DFT results

## CdZnSSe [P3m1], (11-20) surface, 6.0 Å film
PET-OMat-S (machine-learned potential) results
γ$_{surf}$: 0.22 J m-2

## Ga3Al2As5 [R3m], (11-20) surface, 4.1 Å film
GGA-PBE results
γ$_{surf}$: 0.48 J m-2

## GaAlP$_2$ [R3m], (11$\bar{2}$0) slab, film 7.8 angstroms in thickness
GGA-PBEsol results
remark: doubtful: it includes the strain energy of another functional's geometry
γ$_{surf}$: 0.92 J m-2

## ilmenite CdSnO$_3$ [R$\bar{3}$], (0001) slab, film 20.0 angstroms in thickness
MACE-MPA-0 (machine-learned potential) results
γ$_{surf}$: 0.63 J m-2

## MoN [P63/mmc], (10-10) surface, 7.4 Å film
MACE-MPA-0 (machine-learned potential) results
γ$_{surf}$: 1.71 J m-2

## Pd$_2$Ni$_3$ [Immm], (001) slab, film 20.3 angstroms in thickness
MEAM (force field) results
γ$_{surf}$: 1.82 J m-2

## rutile-type PdF2 [P42/mnm], (100) surface, 12.0 Å film
DFT-LDA results
remark: doubtful: it includes the strain energy of another functional's geometry
γ$_{surf}$: 0.67 J m-2

## Pd$_2$GeSi [Pmn2$_1$], (100) slab, film 6.9 angstroms in thickness
WC results
remark: doubtful: it includes the strain energy of another functional's geometry
γ$_{surf}$: 1.42 J m-2